Simulation summary

At the PBE+D3(BJ) level, a two-dimensional (2D) nanosheet of YScCl2 [No. 10] (number of layers: 2) shows a DOS within ~0.2 eV of EF of 1.090 states/eV per atom. At the PBE level, the (11-20) surface plane of TaInSe2 [No. 187] (slab thickness = 10.2 Å) shows a DOS within ~0.2 eV of EF of 0.360 states/eV per atom. At the PBEsol level, the (110) surface of Fe3Si [Fm-3m] (4.0 Å film) shows a DOS within ~0.2 eV of EF of 1.089 states/eV per atom, a spin polarization near EF of -57.21 % and a maximum local spin moment of 2.719 μ_B. At the PW91 level, the (110) surface of RuCoAl2 [P4/mmm] (10.3 Å film) shows a DOS within ~0.2 eV of EF of 0.777 states/eV per atom. According to PBE, the (001) surface plane of WMo [No. 74] (slab thickness = 13.3 Å) has a DOS within ~0.2 eV of EF of 0.680 states/eV per atom. At the PBE level, the (0001) surface plane of Re [No. 194] (slab thickness = 15.7 Å) shows a DOS within ~0.2 eV of EF of 0.648 states/eV per atom. According to optB88-vdW, the (001) surface plane of CoAl6 [No. 12] (slab thickness = 12.7 Å) has a DOS within ~0.2 eV of EF of 0.446 states/eV per atom. According to r²SCAN+rVV10, the (010) surface plane of V3Ga [No. 65] (slab thickness = 4.2 Å) has a DOS within ~0.2 eV of EF of 0.982 states/eV per atom. According to PBEsol, a (111)-cut slab of Al3Ag (roughly 9 Å in thickness, outermost Ag sites occupied by Sn) (remark: doubtful) has a DOS within ~0.2 eV of EF of 0.545 states/eV per atom. At the r²SCAN level, the (001) surface plane of Cu (slab thickness = 3.6 Å) shows a DOS within ~0.2 eV of EF of 0.326 states/eV per atom. At the PBEsol level, the (110) surface plane of CoPt2Ni [No. 47] (slab thickness = 6.4 Å) shows a DOS within ~0.2 eV of EF of 1.314 states/eV per atom, a spin polarization near EF of -63.61 % and a maximum local spin moment of 2.003 μ_B. At the PBEsol level, a (110)-cut slab of MgO (roughly 7 Å in thickness, outermost Mg sites occupied by Ni) shows a DOS within ~0.2 eV of EF of 0.464 states/eV per atom, a spin polarization near EF of -96.10 % and a maximum local spin moment of 1.482 μ_B.